Pd8 Te1 (I4/mmm) by DFT-r2SCAN -> formation energy per atom -0.14 eV/atom
Al1 Ir8 (I4/mmm) by PET-OMat-S (machine-learned potential) -> formation energy per atom -0.13 eV/atom
Pb1 S2 Sn1(10-10) (P-3m1), t_film = 4.7 Å by DFT-PBEsol -> conduction band minimum below the vacuum level 4.04 eV
Hf2Ti2VN5 (R-3m), neutral Hf-on-V antisite, 40-atom cell, from the pure elements by rVV10 (remark: doubtful: it includes the strain energy of another functional's geometry) -> formation enthalpy -1.30 eV
As1 La1 O1 Ru1(1 0 0) (P4/nmm), t_film = 8.2 Å by DFT-r2SCAN -> DOS within ~0.2 eV of EF 0.374 states/eV per atom
InGaAl2P4 (Pmm2), Ru substituting for Ga, 1 in 4 by r²SCAN+rVV10 -> M_tot per cell 1 Bohr magnetons, maximum spin magnetic moment on a single atom 0.426 Bohr magnetons
Pd2 Se6 Te1(0001) (P-31m), t_film = 4.8 Å by DFT-r2SCAN -> E_vac − E_VBM 5.42 eV
Nb2 Se4 V1(0 1 0) (C2/m), t_film = 5.2 Å by DFT-PBEsol (remark: not the ground state) -> DOS within ~0.2 eV of EF 0.609 states/eV per atom, spin polarisation in the vicinity of the Fermi level 26.69 %, maximum spin magnetic moment on a single atom 1.972 Bohr magnetons